rhombohedral bismuth (R-3m), Ge_Bi defect, 1 in 32
functional: TM
remark: doubtful: it includes the strain energy of another functional's geometry
substitution energy: 0.69 eV

Zr4VCN4 (Cm), Hf_Zr defect (site 4 of 4), 1 in 12
functional: r2SCAN
remark: doubtful
substitution energy: 0.09 eV

Ba2SrIn2As4 (P-1), Sb substituting for As (3-fold site), 1 in 16
functional: PBEsol+D3(BJ)
remark: doubtful: it includes the strain energy of another functional's geometry
substitution energy: 0.40 eV

K2Ca2PAs (P4mm), Si_As defect, 1 in 4
functional: PET-OMat-S+D3(BJ) (machine-learned potential)
substitution energy: 2.73 eV